Simulation summary

| Formula | Symmetry | System | observed | Theory | Result |
|---|---|---|---|---|---|
| normal spinel nickel aluminum oxide | - | substitutional Sb on the Ni site, on 1 of 4 sublattice sites | - | r²SCAN | density of states within about 0.4 eV of the Fermi level 0.170 states/eV per atom; spin polarisation near the Fermi level -100 %; net spin moment of the cell 5 μB; largest spin moment on one atom 1.452 μB |
| tantalum niobium oxide TaNb$_{3}$O$_{8}$ | Cmmm, no. 65 | neutral missing Nb atom (site 2 of 2), 24-atom supercell | - | GGA-PBEsol | density of states within about 0.4 eV of the Fermi level 0.197 states/eV per atom |
| diiron arsenide | P4/nmm, no. 129 | - | ordered moment 2.05 μB (for Fe, 290 K, Fe II site) | r²SCAN+rVV10 | density of states within about 0.4 eV of the Fermi level 0.580 states/eV per atom; spin polarisation near the Fermi level -36.01 %; largest spin moment on one atom 2.932 μB |
| tin germanide SnGe | P3m1, no. 156 | substitutional Si on the Ge site (next to 4 Ge), on 1 of 12 sublattice sites | - | optB88-vdW | density of states within about 0.4 eV of the Fermi level 0.154 states/eV per atom |
| CuS | Cmcm | P substituting for S (5-fold site), 5.56% P | - | GGA-PBE | density of states within about 0.4 eV of the Fermi level 0.392 states/eV per atom |
| hR3-calcium disilicide | - | - | - | AM05 | density of states within about 0.4 eV of the Fermi level 0.297 states/eV per atom |
| alpha-Sn | Fd-3m | neutral Cu interstitial, 32-atom cell | - | DFT-LDA | density of states within about 0.4 eV of the Fermi level 0.160 states/eV per atom |
| Ta$_{2}$W$_{2}$GeSi$_{7}$ | Cm, no. 8 | substitutional Al on the Ge site, on 1 of 4 sublattice sites | - | GGA-PBEsol | density of states within about 0.4 eV of the Fermi level 0.246 states/eV per atom |
| hafnium zirconium titanium nitride HfZrTi$_{2}$N$_{2}$ | Cmmm, no. 65 | - | - | optB88-vdW | density of states within about 0.4 eV of the Fermi level 0.525 states/eV per atom |
| hcp nickel | P6$_{3}$/mmc, no. 194 | Cu at a substitutional site, 4.17% Cu substitution | - | r²SCAN | density of states within about 0.4 eV of the Fermi level 1.400 states/eV per atom; spin polarisation near the Fermi level -78.18 %; net spin moment of the cell 16.15 μB; largest spin moment on one atom 0.785 μB |
| WAsI | Pm | Nb substituting for W (next to 1 As, 5 I and 2 W), 25% Nb | - | rev-vdW-DF2 | density of states within about 0.4 eV of the Fermi level 0.464 states/eV per atom |
| hafnium nickel silicide Hf$_{3}$Ni$_{2}$Si$_{3}$ | Cmcm, no. 63 | neutral missing Hf atom (16-fold site), 48-atom supercell | - | DFT-LDA | density of states within about 0.4 eV of the Fermi level 0.529 states/eV per atom |
| CuPt-ordered InGaSb$_{2}$ | - | substitutional Sn on the In site, 25% Sn substitution | - | DFT-LDA | density of states within about 0.4 eV of the Fermi level 0.178 states/eV per atom |
| dicobalt boride | I4/mcm, no. 140 | substitutional Cl on the B site, on 1 of 8 sublattice sites | - | WC | density of states within about 0.4 eV of the Fermi level 1.052 states/eV per atom; spin polarisation near the Fermi level -46.83 %; net spin moment of the cell 13.55 μB; largest spin moment on one atom 0.910 μB |
| lead germanide PbGe | F-43m, no. 216 | substitutional Bi on the Pb site, 6.25% Bi substitution | - | r²SCAN | density of states within about 0.4 eV of the Fermi level 0.159 states/eV per atom |
| iron palladium silicide FePdSi$_{4}$ | R-3m, no. 166 | neutral missing Pd atom, 24-atom supercell | - | SCAN | density of states within about 0.4 eV of the Fermi level 0.340 states/eV per atom |
| potassium lithium titanium oxide KLiTi$_{4}$O$_{8}$ | F-43m, no. 216 | neutral missing O atom (4-fold site), 28-atom supercell | - | vdW-DF-C09 | density of states within about 0.4 eV of the Fermi level 0.444 states/eV per atom |
| Hf$_{5}$C$_{2}$N$_{3}$ | C2/m, no. 12 | substitutional S on the N site (site 2 of 2), on 1 of 9 sublattice sites | - | DFT-LDA | density of states within about 0.4 eV of the Fermi level 0.234 states/eV per atom |
| tantalum vanadium nitride Ta$_{2}$VN$_{3}$ | P3, no. 143 | neutral missing Ta atom (site 4 of 4), 36-atom supercell | - | r²SCAN | density of states within about 0.4 eV of the Fermi level 0.245 states/eV per atom |
| Ti2TaNbC4 | R3m | neutral Ta-on-Nb antisite, 32-atom cell | - | DFT-LDA | density of states within about 0.4 eV of the Fermi level 0.306 states/eV per atom |
| PtNi$_{3}$GeSi | P3m1, no. 156 | substitutional Pd on the Pt site (10-fold site), 16.7% Pd substitution | - | GGA-PBE | density of states within about 0.4 eV of the Fermi level 0.487 states/eV per atom |
| Ga$_{4}$N$_{3}$P | P3m1, no. 156 | - | - | r²SCAN | density of states within about 0.4 eV of the Fermi level 0.049 states/eV per atom |
| CrFeAl2 | P4/mmm | W substituting for Cr, 1 in 8 | - | DFT-LDA | density of states within about 0.4 eV of the Fermi level 0.903 states/eV per atom; spin polarisation near the Fermi level 1.31 %; largest spin moment on one atom 2.175 μB |
| nickel arsenide Ni$_{2}$As | P-62m, no. 189 | - | - | GGA-PBEsol | density of states within about 0.4 eV of the Fermi level 0.582 states/eV per atom |